Computed values

amorphous Ga-Zn oxide (Ga:Zn = 1:1), O atom (bonded to 1 Ga and 2 Zn at 1.82 to 1.92 Å), defect-free, quenched sample 4 by LAK on r²SCAN geometries (remark: such values missed their lab check; a learned potential made the glass) → quadrupole coupling C_Q of ¹⁷O 4.71 MHz
a-InZnO (In:Zn = 2:1), O atom (bonded to 3 In and 1 Zn at 2.02 to 2.43 Å), defect-free quenched configuration #4 by r²SCAN with semicore states (remark: such values missed their lab check; a learned potential made the glass) → quadrupole coupling C_Q of ¹⁷O 1.87 MHz
a-InGaO (In:Ga = 2:1), O atom (bonded to 2 In and 2 Ga at 1.89 to 2.27 Å), defect-free quenched configuration #3 by LAK on r²SCAN geometries (remark: such values missed their lab check; a learned potential made the glass; the sign means little, as η is near 1) → quadrupole coupling C_Q of ¹⁷O 3.04 MHz
a-InGaO (In:Ga = 1:2), O atom (bonded to 3 Ga; 2.69 Å from the defect) at an O vacancy holding two H (charge +2; as one H on metal and a hydroxyl; the missing O was bonded to 2 Ga; nearest metals Ga at 1.8 Å, Ga at 2.0 Å, Ga at 2.7 Å, In at 3.3 Å and In at 3.5 Å) by LAK on r²SCAN geometries (remark: such values missed their lab check; a learned potential made the glass) → quadrupole coupling C_Q of ¹⁷O 5.59 MHz
amorphous Ga-Zn oxide (Ga:Zn = 5:1), O atom (bonded to 2 Ga and 1 Zn at 1.81 to 2.01 Å), defect-free, quenched sample 5 by r²SCAN with semicore states (remark: such values missed their lab check; a learned potential made the glass) → quadrupole coupling C_Q of ¹⁷O 5.24 MHz
a-InZnO (In:Zn = 1:5), O atom (bonded to 1 In and 3 Zn; 3.18 Å from the defect) at an O vacancy holding one H (charge +1; as H on metal; the missing O was bonded to 2 In and 1 Zn; nearest metals Zn at 2.0 Å, In at 2.1 Å, In at 2.5 Å, Zn at 2.8 Å and Zn at 3.2 Å) by LAK on r²SCAN geometries (remark: such values missed their lab check; a learned potential made the glass) → quadrupole coupling C_Q of ¹⁷O 2.55 MHz
amorphous Ga2O3, O atom (bonded to 3 Ga; 3.85 Å from the defect) at interstitial H (charge +1; as a hydroxyl; nearest metals Ga at 2.3 Å, Ga at 2.6 Å, Ga at 2.7 Å, Ga at 2.7 Å and Ga at 2.9 Å) by LAK on r²SCAN geometries (remark: such values missed their lab check; a learned potential made the glass) → quadrupole coupling C_Q of ¹⁷O 5.51 MHz
a-GaZnO (Ga:Zn = 2:1), O atom (bonded to 2 Ga and 1 Zn; 2.85 Å from the defect) at interstitial H (charge -1; as H on metal; nearest metals Ga at 1.5 Å, Zn at 2.2 Å, Ga at 2.7 Å, Ga at 3.2 Å and Zn at 3.7 Å) by r²SCAN (remark: such values missed their lab check; a learned potential made the glass; usually not the lowest form at this charge) → quadrupole coupling C_Q of ¹⁷O 4.06 MHz, field-gradient asymmetry η 0.45
amorphous In-Ga-Zn-O (In:Ga:Zn = 2:3:1), O atom (bonded to 3 Ga at 1.81 to 2.11 Å), defect-free quenched configuration #7 by r²SCAN with semicore states (remark: such values missed their lab check; a learned potential made the glass) → quadrupole coupling C_Q of ¹⁷O 5.39 MHz
amorphous In-Ga-Zn-O (In:Ga:Zn = 2:1:3), O atom (bonded to 3 In and 1 Ga; to 2 In, 1 Ga and 1 Zn without the defect; 2.17 Å from the defect) at an O vacancy holding one H (charge -1; as H on metal; the missing O was bonded to 2 In and 1 Ga; nearest metals Ga at 2.0 Å, In at 2.4 Å, In at 2.4 Å, Zn at 3.1 Å and Ga at 3.1 Å) by r²SCAN (remark: such values missed their lab check; a learned potential made the glass; it may ionize in a larger cell; metals trap two of the electrons, and in HSE06 such forms are almost never as stable as charge +1; includes a lasting rearrangement of the glass) → quadrupole coupling C_Q of ¹⁷O -2.19 MHz, field-gradient asymmetry η 0.75
amorphous In-Ga-Zn-O (In:Ga:Zn = 1:3:6), O atom (bonded to 1 Ga and 3 Zn; 3.66 Å from the defect) at interstitial H (charge -1; as a hydroxyl; nearest metals Zn at 2.3 Å, Zn at 2.4 Å, Ga at 2.6 Å, Zn at 2.6 Å and In at 3.0 Å) by r²SCAN (remark: such values missed their lab check; a learned potential made the glass; metals trap two of the electrons, and in HSE06 such forms are almost never as stable as charge +1; includes a lasting rearrangement of the glass) → quadrupole coupling C_Q of ¹⁷O -3.10 MHz, field-gradient asymmetry η 0.78
amorphous Ga-Zn oxide (Ga:Zn = 1:2), O atom (bonded to 2 Ga and 1 Zn; 2.37 Å from the defect) at an O vacancy (charge +2; the missing O was bonded to 4 Zn; nearest metals Zn at 2.2 Å, Zn at 2.6 Å, Zn at 2.8 Å, Ga at 3.1 Å and Zn at 3.3 Å) by HSE06 on r²SCAN geometries (remark: such values missed their lab check; a learned potential made the glass; includes a lasting rearrangement of the glass) → quadrupole coupling C_Q of ¹⁷O 4.56 MHz
a-InGaO (In:Ga = 3:1), O atom (bonded to 3 In; 3.63 Å from the defect) at interstitial H (charge +1; as a hydroxyl; nearest metals In at 2.7 Å, In at 2.7 Å, In at 2.8 Å, In at 2.9 Å and In at 3.0 Å) by r²SCAN (remark: such values missed their lab check; a learned potential made the glass; includes a lasting rearrangement of the glass) → quadrupole coupling C_Q of ¹⁷O 3.85 MHz, field-gradient asymmetry η 0.25
amorphous In-Ga-Zn oxide (In:Ga:Zn = 2:1:1), O atom (bonded to 2 In and 1 Ga; 2.75 Å from the defect) at an O vacancy with one H 2.3 Å away (charge -1; as H on metal; the missing O was bonded to 1 In, 1 Ga and 1 Zn; the metals nearest to the vacant site are Ga at 1.6 Å, In at 1.8 Å, Zn at 2.6 Å, Zn at 2.9 Å and Ga at 3.4 Å) by r²SCAN (remark: such values missed their lab check; a learned potential made the glass; metals trap two of the electrons, and in HSE06 such forms are almost never as stable as charge +1) → quadrupole coupling C_Q of ¹⁷O 5.39 MHz, field-gradient asymmetry η 0.39
amorphous In-Ga-Zn-O (In:Ga:Zn = 1:1:2), O atom (bonded to 1 In, 1 Ga and 2 Zn; 3.74 Å from the defect) at an O vacancy (charge +2; the missing O was bonded to 2 In and 2 Zn; nearest metals Zn at 1.8 Å, In at 2.3 Å, In at 2.3 Å, Zn at 2.8 Å and Ga at 3.3 Å) by r²SCAN (remark: such values missed their lab check; a learned potential made the glass; the sign means little, as η is near 1) → quadrupole coupling C_Q of ¹⁷O 3.67 MHz, field-gradient asymmetry η 0.97
amorphous InGaZnO4, O atom (bonded to 1 Ga and 2 Zn; to 2 Ga and 2 Zn without the defect; 2.00 Å from the defect) at an O vacancy with one H 2.3 Å away (charge +1; as H on metal; the missing O was bonded to 1 In, 1 Ga and 2 Zn; the metals nearest to the vacant site are Ga at 2.0 Å, Zn at 2.2 Å, Zn at 2.4 Å, In at 3.0 Å and Ga at 3.1 Å) by r²SCAN (remark: such values missed their lab check; a learned potential made the glass) → quadrupole coupling C_Q of ¹⁷O 5.24 MHz, field-gradient asymmetry η 0.89